DFT results

Q: What does TASK give for C_Ga near the Si3N4/GaN polar-face interfaces (0.5 Å deep in GaN, interface 1, Ga-face (0001) GaN/Si3N4) (remark: one site in one model; a metastable level in HSE06; the same calculation in HSE06 missed its lab check)?
A: The transition level above valence band of GaN (+1/0) is 2.75 eV.

Task: estimate the HSE06 hybrid DFT result for an N vacancy with added H near the interface of SiO2 on the polar faces of GaN (3.9 Å into the GaN from interface 1, the Ga face, (0001), of GaN against SiO2) (remark: one site in one model; the passivant doesn't stay bonded at the defect; this method missed its lab check).
Answer: transition level above valence band of GaN (+2/0) 2.13 eV